When NiPd9Pt2 [No. 123] is calculated with DFT (r2SCAN), the Ni 3d PDOS at EF (states/eV/Ni atom) is 1.82, the Pd 4d PDOS at EF (states/eV/Pd atom) is 1.10 and the Pt 5d PDOS at EF (states/eV/Pt atom) is 1.21.
We ran DFT (r2SCAN) on SrNb3O7N [No. 8] and found that its modulus of rigidity is 47.3 GPa, its Young's modulus is 126 GPa, its lateral contraction ratio ν is 0.33, its density is 4.74 g/cm³, its bulk modulus is 117 GPa and its universal anisotropy factor AU is 0.41.
We ran hybrid DFT (HSE06) on Rb2ZnSnCl6 [No. 1] and found that its calculated bandgap energy is 4.13 eV.
We ran r2SCAN+rVV10 shifted to the HSE06 gap on GaAlBr4 [Pnna] and found that its static index of refraction (electronic only) is 1.97, its optical dielectric constant is 3.86, its refractive index at a wavelength of 589 nm is 2.03, its double refraction at long wavelengths is 0.035, its birefringence at a wavelength of 589 nm is 0.038 and its Abbe value is 21.